Compound, Symmetry, Case, Functional, Remark, Result
gas-phase dissociative ionization e⁻ + SiMe2F2 → SiMe2F + F⁺ + 2 e⁻, -, -, CCSD(T)//ωB97X-D3(BJ), not checked against measurements, thermochemical threshold energy at 0 K 24.38 eV
interstitial C at the asymmetric 48.9° Σ51 (1 -4 0)/(-10 -2 7) grain boundary in bcc Mo, -, "site ranked 3 of 123 by stability with a machine-learned interatomic potential (1 = most stable), 0.81 solute atoms/nm²", LAK + Landauer transport, the same calculation in r2SCAN missed its lab check on pure metals' clean boundaries, specific resistance added to the clean boundary's 0.042 fΩ m²; specific resistance 1.11 fΩ m²; mean electron reflection probability (incident from the (1 -4 0) grain) 57.4 %; mean electron reflection probability (incident from the (-10 -2 7) grain) 55.4 %; Landauer conductance per area 0.5091 ×10¹⁵ S/m²
second transition state in the aqueous cleavage of the Ge-O bond of Ge(OH)2F-OGe(OH)3 (a cluster model of GeO2) by H2O2 (keeping its O-O bond), -, "3 further explicit waters, etchant at 1 mol/L, associative path; at this point: H transfer", B3LYP-D4/C-PCM, -, Ge-O distance (bond to the leaving group) 1.913 Å; magnitude of the imaginary frequency 496 cm-1
"InGaZnO4 (amorphous, low density, 5.53 g/cm³)", -, "Zn atom (bonded to 4 O; 3.29 Å from the defect) at an O vacancy holding two H (charge +2; as one H on metal and a hydroxyl; the missing O was bonded to 1 In, 1 Ga and 1 Zn; nearest metals Zn at 1.9 Å, In at 2.1 Å, Ga at 2.7 Å, Zn at 3.4 Å and Zn at 3.4 Å)", r2SCAN, such values missed their lab check; a learned potential made the glass, quadrupole coupling C_Q of ⁶⁷Zn 28.6 MHz; field-gradient asymmetry η 0.80
"ZnMe2 adsorbed on Ir(111), with a quarter layer of O in fcc hollows (2×2)", -, "coverage 0.98 per nm², reacted: split into ZnCH3 (on Ir) and CH3 (on Ir), 1 Zn-C bond opened", vdW-DF2, not checked against measurements, reactive adsorption energy from the gas (negative if exothermic) -1.44 eV
amorphous La2O3 on amorphous SiO2, -, Si atom (bonded to 4 O at 1.62 to 1.63 Å; 5.8 Å into the amorphous SiO2 from the interface) in a stack, HSE06 ΔSCF, atoms' shifts narrowly missed their lab check; one small model of the interface; the frozen core made Si's shifts 12% too large in test molecules, core-level Si 2p binding-energy shift (relative to the mean line inside the amorphous SiO2) -0.13 eV
gas-phase ion-pair formation e⁻ + B(NMe2)2 → B(NMe2)⁺ + NMe2⁻ + e⁻, -, -, B2GP-PLYP-D3(BJ)//ωB97X-D3(BJ), not checked against measurements, thermochemical threshold energy at 0 K 11.07 eV
Ir(CH2CHCH2)2(CH2CHCH)(ads) → Ir(CH2CHCH2)2(ads) + CH2CHCH(ads) on mixed-terminated (Al/Ir) IrAl(110), -, -, optB88-vdW//rev-vdW-DF2, this method puts whole depositions too far uphill; a bond is so stretched that an adsorbate may be little more than its pieces, reaction energy (each species adsorbed separately) 0.08 eV
the reaction Al(CH3)2BrCl* + ScBr2* → Al(CH3)BrCl* + Sc(CH3)Br2* on Al/Sc-terminated Al3Sc(111), -, -, harmonic transition-state theory on r2SCAN+rVV10//rev-vdW-DF2, "the same calculation in rev-vdW-DF2 missed its lab check on barriers; the saddle is only one stage's, and another may be higher; DFT didn't follow the whole path", "log10 of the forward rate constant in s⁻¹ (200 °C, per site at unit coverages) 2.3; log10 of the forward rate constant in s⁻¹ (300 °C, per site at unit coverages) 4.1; log10 of the forward rate constant in s⁻¹ (400 °C, per site at unit coverages) 5.4; log10 of the backward rate constant in s⁻¹ (300 °C, per site at unit coverages) -0.3"
Si(100)-(2×1) with Cl-Si-Si-Cl dimers versus OH-terminated amorphous SiO2 (4.1 groups/nm²), -, "initial uptake of methylsilane with no inhibitor, gas-phase precursor at a pressure of 10 Pa", transition-state theory on ωB97M-V//r2SCAN+rVV10 (no better than guessing on published processes), "r2SCAN+rVV10 missed its lab check on sticking probabilities; first steps on ideal surfaces, not a film's selectivity; one patch of a glass that a learned potential made; the limits are for a further step that takes 1 s or no time; the slab has a lower form; this approach missed its lab check on selectivity; uptake on Cl-terminated Si may be too high", lower limit of log10 of the uptake rate on Cl-terminated Si over that on SiO2 (400 °C) -8.9; lower limit of log10 of the uptake rate on Cl-terminated Si over that on SiO2 (500 °C) -9.4; lower limit of log10 of the uptake rate on Cl-terminated Si over that on SiO2 (600 °C) -9.8; upper limit of log10 of the uptake rate on Cl-terminated Si over that on SiO2 (400 °C) -1.0; upper limit of log10 of the uptake rate on Cl-terminated Si over that on SiO2 (500 °C) -0.8; upper limit of log10 of the uptake rate on Cl-terminated Si over that on SiO2 (600 °C) -0.6
"aqueous Si(OH)3-CH2SiH3 + F⁻ reaction (Si-C cleavage, SiC or SiCO cluster model)", -, "no further explicit waters, etchant at 1 mol/L, associative path", B3LYP-D4/C-PCM, "this method missed its lab check; B3LYP-D4 and ωB97M-V disagree, so the saddle may be misplaced; with so few waters the separated reactants lie too high, so the etchant seems too reactive", Gibbs energy rise at 25 °C (between the two points that set ωB97M-V's barrier) 122.5 kJ/mol
SiH3SiH2 on Si-terminated tetragonal MoSi2(112) with 12.1 preadsorbed O atoms per nm², -, periodic surface cell of 1.24 square nanometres, r2SCAN+rVV10//rev-vdW-DF2, the same calculation in rev-vdW-DF2 missed its lab check on clean surfaces; the surface itself rearranges; the layer has a lower arrangement that the search missed; may include a further rebuilding of the surface, formation energy (against SiH4(g) and H2(g)) -0.28 eV; change in adsorption energy from the clean surface (positive if weaker) 0.68 eV
the gas-phase dissociative electron attachment e⁻ + GeCl3(OSiH3) → GeCl2(OSiH3)⁻ + Cl, -, -, PBE0-D3(BJ)//ωB97X-D3(BJ), not checked against measurements, thermochemical threshold energy at 0 K 0.19 eV
transition state of the gas-phase silylation Pt(acac)2 + SiH4 → Pt(SiH3)(acac) + Hacac, -, "singlet path, step 2 of 2; Hacac: acetylacetone (enol), acac: acetylacetonate", ωB97X-D3(BJ), -, magnitude of the imaginary frequency 79 cm-1; Pt-H distance (additional bond between the two reactants) 1.56 Å; Pt-H Mayer bond order (additional bond between the two reactants) 0.65; total Hirshfeld charge on the first reactant's atoms -0.02 e
amorphous oxide of Ga and Zn in the atomic ratio 5:1, -, "Ga atom (bonded to 4 O at 1.81 to 1.87 Å), pristine, quenched model 1", r2SCAN, "such values missed their lab check; a learned potential made the glass; the sign means little, as η is near 1", quadrupole coupling C_Q of ⁷¹Ga -11.0 MHz; field-gradient asymmetry η 0.90
the aqueous cleavage of the Si-N bond of Si(NH2)2-NH in the ring Si(NH2)2NH(SiH2NH) (a cluster model of silicon nitride) by acid hydrolysis with H3O⁺, -, "3 further explicit waters, etchant at 1 mol/L, associative path", ωB97M-V/SMD//B3LYP-D4, this method missed its lab check, electronic energy of the reactant complex relative to the separated reactants -78.9 kJ/mol; electronic energy of the first transition state relative to the separated reactants (Si-O forms) -73.6 kJ/mol; electronic energy of the first intermediate relative to the separated reactants (adduct) -90.8 kJ/mol; electronic energy of the second transition state relative to the separated reactants (H transfer) -86.4 kJ/mol; electronic energy of the second intermediate relative to the separated reactants (adduct) -87.8 kJ/mol; electronic energy of the third transition state relative to the separated reactants (2 H transfers) -83.9 kJ/mol
reaction Sc(CH3NC(CH3)NCH2)* → Sc* + CH3NC(CH3)NCH2* on Sc/Si-terminated ScSi(010) (axes c < a < b), -, -, rev-vdW-DF2, the program warned about an electronic state, Sc-N distance in the transition state (breaking bond) 4.23 Å; magnitude of the transition state's imaginary frequency (rigid slab) 26 cm-1; net Bader charge on the adsorbate in the transition state -0.93 e; zero-point correction to the forward barrier -0.01 eV
hydroxyl-covered (0001) face of alpha-Al2O3 bearing 15.3 bridged OH groups per square nanometre, -, "Si atom (in ClHSi; bonded to H and Cl, and to 2 O of the surface) of the adsorbed product of the step O-H* + O-SiHCl2* → (O)2SiHCl* + HCl (earlier: SiHCl3 binds at O-H and loses Cl as HCl), surface coverage 0.73 nm⁻²", HSE06 ΔSCF on r2SCAN+rVV10 geometries, "its lab check passed, but had no case like this; the product may have lower forms", "core-level Si 2p3/2 binding energy (from the vacuum level of the adsorbate-free surface, calibrated to one measured line) 106.10 eV"
amorphous oxide of Ga and Zn in the atomic ratio 2:1, -, "O vacancy holding one H (charge 0; as H on metal; the missing O was bonded to 2 Ga and 1 Zn; nearest metals Ga at 1.9 Å, Ga at 2.0 Å, Zn at 2.1 Å, Ga at 2.6 Å and Zn at 3.1 Å)", HSE06, not checked against measurements; a learned potential made the glass, energy relative to the mean of the two neighbouring charge states (positive if this form is never stable) 0.94 eV
Nb, Im-3m, "Mn on Nb's site next to a vacancy of Nb, in the lowest form on its migration path", RPBE, the same calculation in PBEsol missed its lab check, relaxation volume -15.8 Å³
Σ93 (825)[11-2] symmetric tilt grain boundary in fcc Al, -, -, LAK + Landauer transport, the same calculation in r2SCAN missed its lab check, specific resistance 0.371 fΩ m²; mean electron reflection probability 33.7 %; Landauer conductance per area 0.9090 ×10¹⁵ S/m²
"the aqueous conversion of [YF5(H2O)]²⁻ (octahedral, singlet) to [YF5(H2O)2]²⁻ (pentagonal bipyramidal, singlet)", -, balanced by liquid water, ωB97M-V/SMD//B3LYP-D4 with no outer waters, not checked against measurements, standard Gibbs energy change at 25 °C 16.0 kJ/mol
amorphous oxide of Ga and Zn in the atomic ratio 1:1, -, "O atom (bonded to 1 Ga and 2 Zn; 2.77 Å from the defect) at an O vacancy (charge +2; the missing O was bonded to 2 Ga and 2 Zn; nearest metals Ga at 1.8 Å, Ga at 2.4 Å, Zn at 2.5 Å, Zn at 2.8 Å and Zn at 2.8 Å)", HSE06 on r2SCAN geometries, such values missed their lab check; a learned potential made the glass; includes a lasting rearrangement of the glass, quadrupole coupling C_Q of ¹⁷O 5.44 MHz
V_O + NH near the interface of a-SiO2 on a-InGaZnO4 (model no. 2), -, "d_int = 6.6 Å (in a-InGaZnO4, from interface #1)", HSE06, one site in one model; the passivant doesn't stay bonded at the defect; this method missed its lab check, isotropic N-14 hyperfine coupling of the atom with the most spin (charge state +1) 28.8 MHz
boron atom in an interstitial hole at the Σ5 (210)[001] symmetric tilt coincidence-site-lattice boundary in CsCl-structure NiAl, -, areal solute density 1/0.73 nm⁻², r2SCAN, not checked against measurements; the host has moments that may be an artifact, Rice-Wang change in the work of separation per solute atom (negative if embrittling) (solute at its most stable site on either fracture surface) -0.18 eV; change in the work of separation per area (solute at its most stable site on either fracture surface) -0.04 J/m²; free-surface segregation energy from an interstitial site in bulk NiAl (negative if bound) (solute at its most stable site on either fracture surface) -3.45 eV
"amorphous mixed oxide of indium, gallium and zinc in the atomic proportions 5:1:6", -, "O atom (bonded to 1 In and 2 Zn; 2.55 Å from the defect) at an O vacancy holding one H (charge -1; as H on metal; the missing O was bonded to 4 In; nearest metals In at 1.7 Å, In at 2.2 Å, In at 2.3 Å, In at 2.6 Å and In at 3.7 Å)", LAK on r2SCAN geometries, "such values missed their lab check; a learned potential made the glass; it may ionize in a larger cell; metals trap two of the electrons, and in HSE06 such forms are almost never as stable as charge +1", quadrupole coupling C_Q of ¹⁷O -4.91 MHz
rutile tin dioxide, P42/mnm, "gallium dopant on a tin site, 1×10²⁰ cm⁻³ of defects in the -1 charge state, neglecting phonon-carrier scattering", r2SCAN + T-matrix and Boltzmann transport, this method missed its lab check on dopants that give free carriers; the defect's scattering is probably a little low, mean phonon-defect scattering rate (1.5 THz) 0.39 ns⁻¹; mean phonon-defect scattering rate (2 THz) 1.2 ns⁻¹; mean phonon-defect scattering rate (3 THz) 7.0 ns⁻¹; mean phonon-defect scattering rate (4 THz) 28 ns⁻¹; mean phonon-defect scattering rate (6 THz) 17 ns⁻¹; mean phonon-defect scattering rate (8 THz) 26 ns⁻¹
gaseous NbO2⁻, -, anion of: niobium dioxide, ωB97M-V//ωB97X-D3(BJ), spin-contaminated, ground-state spin multiplicity 1
Hf-for-Ti substitution at the (100) 180° domain wall of tetragonal PbTiO3, -, "film lattice parameters a and b pinned to SrTiO3, defect charge 0, on site (0.5, 0.5, 0.5) of the non-polar prototype cell, one defect in every 65 Å² of wall plane, wall held planar throughout its motion", HSE06 on r2SCAN+rVV10 geometries, not checked against measurements; may not be converged with the cell's length, barrier for the wall to step through the defect (easier direction) 0.267 eV; barrier for the wall to step through the defect (harder direction) 0.268 eV; highest overall climb for the wall to pass the defect (easier direction) 0.507 eV; highest overall climb for the wall to pass the defect (harder direction) 0.507 eV; barrier for the same area of wall without the defect 0.402 eV
gaseous Ta(NtBu)(NMe2), -, name: (tert-butylimido)(dimethylamido)tantalum, ωB97M-V//ωB97X-D3(BJ), not checked against measurements, vertical ionization energy 6.22 eV; adiabatic ionization energy 6.11 eV; vertical electron affinity 0.37 eV; adiabatic electron affinity 0.67 eV
clean RuAl(110), -, "intact adsorbed SiH2I2, surface coverage 1.00 nm⁻²", r2SCAN on r2SCAN+rVV10 geometries, "at best metastable, as a reacted form is lower", work function with the adsorbate 3.81 eV
NbF(ads) + H(ads) → Nb(ads) + HF(ads) on Si-terminated NbSi2(10-12), -, -, RPBE//rev-vdW-DF2, this method puts whole depositions too far uphill; the surface itself rearranges, reaction energy (each species adsorbed separately) 2.29 eV